* amorphous ternary oxide containing indium and zinc in a mole ratio of 1 to 5, O atom (neighbours Zn at 1.96 Å (which has 4 O), Zn at 2.01 Å (4 O), Zn at 2.04 Å (4 O), In at 2.17 Å (3 O); 2.91 Å from the defect) at an O vacancy (charge 0; the missing O was bonded to 2 In and 2 Zn; nearest metals In at 1.7 Å, Zn at 1.9 Å, Zn at 2.1 Å, In at 2.9 Å and Zn at 3.2 Å): LAK with a full core hole on r2SCAN geometries (remark: such values missed their lab check; a learned potential made the glass; it may ionize in a larger cell) chemical shift of the O K absorption edge onset vs. the same atom with the defect absent -0.18 eV, O K-edge absorption centroid shift relative to the same atom without the defect 0.12 eV
* amorphous InGaZnO4 (cooled at 270 K/ps), O atom (neighbours In at 2.03 Å (which has 5 O), In at 2.04 Å (5 O), In at 2.36 Å (6 O); 3.99 Å from the defect) at an O vacancy (charge 0; the missing O was bonded to 1 In, 1 Ga and 2 Zn; nearest metals In at 1.6 Å, Zn at 1.8 Å, Ga at 2.3 Å, Zn at 2.8 Å and Ga at 3.4 Å): r2SCAN with half a core hole (remark: such values missed their lab check; a learned potential made the glass) chemical shift of the O K absorption edge onset vs. the same atom with the defect absent -0.08 eV, O K-edge absorption centroid shift relative to the same atom without the defect 0.10 eV